Simulation summary

r2SCAN+rVV10 predicts that the band of the bend of CH bonded to C and Si (the highest in wavenumber of 3 such; one mode per cell) at the reacting site after the step C2H2(g) → C2H2* (at the two atoms of one dimer (bare Si and bare Si)) on H/Si(001)-(2×1) (fully covered apart from the reacting sites) (lateral cell size 2.4 nm²) (remark: the product may have lower forms) has a harmonic wavenumber of 1253 cm-1 and a harmonic wavenumber with D in place of H of 1035 cm-1.
r²SCAN gives C_O–K_i in α-quartz SiO2 (P3221) (charge -1, C1 symmetry, local vibrational mode: the only one, in a phonon gap) (remark: its lab check passed, but had no case like this) a harmonic wavenumber of 1030 cm-1.